Calculated properties

| compound | system | theory | remark | base-10 logarithm of the barrier-crossing rate constant in s⁻¹ at 100 °C | base-10 logarithm of the barrier-crossing rate constant in s⁻¹ at 200 °C | base-10 logarithm of the barrier-crossing rate constant in s⁻¹ at 300 °C | base-10 logarithm of the barrier-crossing rate constant in s⁻¹ at 400 °C |
|---|---|---|---|---|---|---|---|
| amorphous SiO2 with 4.1 OH per nm² | reaction O-SiH(NMe2)2* → O-SiH2(NMe2)* + MeN=CH2 (β-hydride elimination; following O-H* + SiH(NMe2)3 → O-SiH(NMe2)2* + HNMe2; the grafted Si is bonded to one O of the surface), 1.45 nm² cell | transition-state theory on r²SCAN+rVV10 | not checked against measurements; one patch of a glass that a learned potential made | -28.4 | -19.9 | -14.3 | -10.4 |